Formula, Space group, Functional, ⟨μ_spin(Ag)⟩ including induced moments [μ_B]
CdAgCl₆, P1̄, r2SCAN+rVV10, 1